First-principles data

crystal	case	theory	remark	majority-channel W d-level centroid in the conduction band, E − E$_{VBM}$ [eV]	bottom of the W d level in the majority-spin channel of the conduction band, relative to the valence band maximum [eV]	upper edge of the majority-spin W d band in the conduction band, above the VBM [eV]	occupancy of the W d level in the conduction band, majority spin [%]	fraction on W of the W d level in the majority-spin conduction band [%]
MgZnO$_2$:W (Pmc2₁, No. 26) with W substituting for 3.12% of the Mg (6.6×10²⁰ cm⁻³)	ordered alloy, neutral dopants (periodic supercell), pristine r2SCAN lattice, site symmetry C$_s$, spin-orbit coupling excluded	r2SCAN	not checked against measurements; another form is close in energy, and other methods may prefer it	4.44	4.32	4.58	0.0	63